NbSn₂S₆ in #162 by r²SCAN+D3(BJ) -> near-Fermi-level density of states (DOS, window half-width ≈ 0.2 eV) 0.225 states/eV per atom
NbSn(001) surface in #63, 17.7 Å slab by optB88-vdW -> WF 4.09 eV
Co₂AuCuSn₄ in #164 by DFT-r2SCAN -> volume 18.4 Å3/atom
TiSiO₄(100) surface in #113, 10.9 Å slab by DFT-PBEsol -> E_vac − E_CBM 5.81 eV
SrCu₂Al₃ in #63, Sn_Al (7-fold site), on 1 of 12 sublattice sites by DFT-r2SCAN -> near-Fermi-level density of states (DOS, window half-width ≈ 0.4 eV) 0.208 states/eV per atom
Ga2Al2PAs3 in Amm2 by r²SCAN0 -> calculated width of the largest electronic gap close to EF 2.790 eV, calculated occupied-unoccupied gap 2.790 eV
Ta₃Nb₄Mn(110) surface in #123, 9.1 Å slab by DFT-PBEsol -> near-Fermi-level density of states (DOS, window half-width ≈ 0.2 eV) 1.142 states/eV per atom
IrRhGe₄ in #141 by DFT-r2SCAN -> ΔHf -0.24 eV/atom
Sc₃Pd₂(100) surface in #127, 3.6 Å slab by DFT-r2SCAN -> near-Fermi-level density of states (DOS, window half-width ≈ 0.2 eV) 1.100 states/eV per atom
HfZrSe₄I₄ in #1 by rev-vdW-DF2 (remark: doubtful) -> me* 1.38 m0
Ca₂Au₂Zn(100) surface in #127, 7.3 Å slab by DFT-r2SCAN -> surface formation energy 0.80 J/m²
Rh₂Pd in #164, Ag_Pd, on 1 of 9 sublattice sites by r²SCAN+SOC -> substitutional energy 0.41 eV